First-principles data

ωB97M-V/SMD//B3LYP-D4 run on first intermediate in the aqueous cleavage of the Si-O bond of Si(OSiH3)2(OH)-OSiH3 (a cluster model of SiO2) by HF with acetic acid, 3 further explicit waters, etchant at 1 mol/L, its parts already together, associative path; at this point: adduct finished: Si-O Wiberg bond order (bond to the leaving group) = 0.51, IAO partial charge of the central Si = 1.90 e, charge of the departing O atom in the intrinsic atomic orbital basis = -1.00 e, WBI(Si–F, new bond) = 0.46